{"formula": "Tl2GaNp3O12", "sg": "P-1", "xc": "r2SCAN+U", "net spin moment [μB per atom]": 0.00}
{"formula": "La3U2O10", "sg": "P1", "xc": "r2SCAN+U", "net spin moment [μB per atom]": 0.07}
{"formula": "PuCoSbH", "sg": "No. 156", "xc": "r²SCAN", "net spin moment [μB per atom]": 0.00}
{"formula": "uranium plutonium oxide UPu₄O₁₀", "sg": "No. 87", "xc": "r²SCAN", "net spin moment [μB per atom]": 1.20}
{"formula": "titanium iron antimonide Ti₅FeSb₃", "sg": "No. 193", "xc": "r²SCAN", "net spin moment [μB per atom]": 0.14}
{"formula": "protactinium titanium oxide PaTiO₄", "sg": "No. 13", "xc": "r²SCAN", "net spin moment [μB per atom]": 0.00}
{"formula": "V₂OF₅", "sg": "No. 1", "xc": "r2SCAN+U", "net spin moment [μB per atom]": 0.00}
{"formula": "Ta5Fe", "sg": "P4/mmm", "xc": "r²SCAN", "net spin moment [μB per atom]": 0.00}
{"formula": "Ni-Pt-Zn compound Ni₂Pt₆Zn", "sg": "No. 136", "xc": "r²SCAN", "net spin moment [μB per atom]": 0.29}
{"formula": "radium platinum plutonium oxide Ra₂PtPuO₆", "sg": "No. 225", "xc": "r2SCAN+U", "net spin moment [μB per atom]": 0.40}
{"formula": "Fe-Ir-Pt compound Fe₂IrPt₈", "sg": "No. 12", "xc": "r²SCAN", "net spin moment [μB per atom]": 0.84}
{"formula": "tavorite LiFe(PO₄)(OH)", "xc": "r2SCAN+U", "net spin moment [μB per atom]": 0.00}
{"formula": "nickel aluminum oxide Ni₃AlO₆", "sg": "No. 164", "xc": "r2SCAN+U", "net spin moment [μB per atom]": 0.30}
{"formula": "rubidium manganese vanadium oxide RbMnVO₄", "sg": "No. 173", "xc": "r2SCAN+U", "net spin moment [μB per atom]": 0.36}
{"formula": "SrMnTeO6", "sg": "P312", "xc": "r2SCAN+U", "net spin moment [μB per atom]": 0.00}
{"formula": "FrRu2O8", "sg": "R-3m", "xc": "r²SCAN", "net spin moment [μB per atom]": 0.09}